First-principles data

Al2BN3 (space group Amm2, orthorhombic) by HSE06 => calculated VBM–CBM gap 3.88 eV
Tl5BiSe4 (space group C2/m), (010) surface, 8.6 Å film by PBEsol => calculated VBM–CBM gap 1.02 eV
CaScAuTe3 (space group P21/m, monoclinic) by BLYP => calculated gap between the highest occupied and lowest unoccupied levels 0.000 eV
Hf2SnS5Se (space group P3m1, trigonal), Br_Se, 1 of 4 replaced by r2SCAN+D3(BJ) => a-axis lattice constant 3.646 Å, c-axis length 17.88 Å, ⟨d⟩ from the doped site to its 3 NNs 2.762 Å, volumetric strain based on volume per atom -0.200 %
gamma-Ti3O5, Be_O (site 1 of 3), 1 of 20 replaced by BEEF-vdW (remark: doubtful: it includes the strain energy of another functional's geometry) => substitution energy E_sub 5.92 eV
TiMo2Si2C5 (space group P3m1, trigonal), Ga_Si (site 1 of 2), 1 of 8 replaced by HSE06 => substitution energy E_sub 1.31 eV
SnSi3Ge4 (space group Fmm2, orthorhombic), Bi_Sn, 1 of 4 replaced by HSE06 => substitution energy E_sub 1.21 eV
Lu2O3 (space group R-3c, rhombohedral), (10-11) slab, 9.2 Å thick film by HSE06 => calculated VBM–CBM gap 4.10 eV [expt.: bulk Lu2O3 (cubic, Ia-3): band gap 5.8 eV]
Zr5Ge4 (space group P63/mcm, hexagonal), Hf_Zr (7-fold site), 1 of 20 replaced by r²SCAN => electronic DOS in a window of about ±0.4 eV centered on the Fermi energy 0.479 states/eV per atom
CrWN2 (space group R3m, rhombohedral), (11-20) slab, 8.5 Å thick film by r²SCAN (remark: not the ground state) => WF 4.59 eV
Ti4Cu5Ag7 (space group P-43m, cubic) by PBEsol => mean atomic volume 14.8 A^3/atom
Ag2HgSnS3Te (space group Cm, monoclinic), (010) slab, 4.1 Å thick film by HSE06 => electron affinity 4.60 eV
Nb4InGaB2 (space group P-6m2, hexagonal), Zn_Ga, 1 of 4 replaced by PBEsol => substitution energy E_sub 0.95 eV
Ti3InS6 (space group R-3, rhombohedral), Ni_In, 1 of 4 replaced by PBEsol => substitution energy E_sub 0.52 eV
Ag4SiGeS6 (space group P21, monoclinic) by HLE16 => calculated VBM–CBM gap 2.39 eV
Fe8Zn (space group I4/mmm, tetragonal), neutral B_i, calculated in a cell of 27 atoms by PBEsol => electronic DOS in a window of about ±0.4 eV centered on the Fermi energy 0.934 states/eV per atom, spin polarization near the Fermi level 6.08 %, largest on-site spin moment 2.291 μB
InAu2Bi (space group Pm), neutral In vacancy, 24-atom cell, from the pure elements by HSE06 (remark: doubtful: it includes the strain energy of another functional's geometry) => defect formation enthalpy ΔH_f 1.04 eV
Cd2SnGeP3As (space group P1, triclinic) by LDA (remark: doubtful: it includes the strain energy of another functional's geometry) => ΔE_mix vs. C2 Cd2Ge2P3As and C2 Cd2Sn2P3As 3.458 meV atom⁻¹
MgCo5Ga4 (space group P4/mmm, tetragonal), (110) slab, 8.1 Å thick film by r²SCAN (remark: doubtful) => WF 4.51 eV
TiW2 (space group I4/mmm, tetragonal), (001) slab, 9.5 Å thick film by PBEsol+DMFT => calculated VBM–CBM gap 0.00 eV
Sc8Ta (space group I4/mmm) by PBEsol (remark: without LO-TO splitting) => ω_max(Γ) 221 1/cm
Sb2SeTe2 (space group P-1) by r2SCAN+D3(BJ) => a-axis lattice constant 4.196 Å, cell parameter along the b axis 11.09 Å, c-axis length 11.30 Å, ρ_calc 6.210 g/cm³, nearest-neighbor distance averaged over all atoms 2.926 Å, mean interlayer distance 10.14 Å
Ir3Zn2Ga (space group Cmmm, orthorhombic) by PBEsol => calculated VBM–CBM gap 0.00 eV
Ba2PdZn4Ge3 (space group C222, orthorhombic), In_Zn (site 1 of 3), 1 of 12 replaced by PBEsol => a-axis lattice constant 6.325 Å, cell parameter along the b axis 6.346 Å, c-axis length 10.44 Å, ⟨d⟩ from the doped site to its 4 NNs 2.739 Å, volumetric strain based on volume per atom 1.838 %